Computed values

Pt(111) (clean surface), surface Pt atom (bonded to 9 Pt, and to C of the adsorbate; 0.1 Å above the adsorbate-free surface's top heavy atom; one of 5 alike) beside the adsorbed product of the step Mo(CO)6 → Mo(CO)5* + CO*, adsorbed at an areal density of 0.94/nm² | r²SCAN on r²SCAN+rVV10 geometries (remark: the program warned about the relaxation's electronic state; the product may have lower forms) | ground-state QTAIM charge of Pt 0.04 e | final-state partial charge on Pt from Bader analysis, including the charge of the core hole 0.10 e | peak-to-peak variation of the initial-state platinum 4f7/2 shift among like atoms 0.09 eV